Compound  Space group  Case  Method  Remark  Result
WMoSi4  C2/m  (100) surface, 7.9 Å film  DFT (PBEsol)  -  DOS within ~0.2 eV of E$_F$ 0.567 states/eV per atom
Si7C  P-43m  neutral Cu interstitial, 32-atom cell, Si-rich  SCAN  doubtful: it includes the strain energy of another functional's geometry  formation enthalpy 0.9 eV
Hf$_4$CN$_3$  #221  -  DFT-LDA  -  aggregate shear-wave velocity V$_S$ 3.709 km/s; Θ$_D$ (elastic) 544.8 K
SnGeSSe  Pmc21  -  DFT (PBEsol)  -  lowest Γ-point phonon frequency excluding acoustic modes (imaginary reported as negative) 35.89 cm-1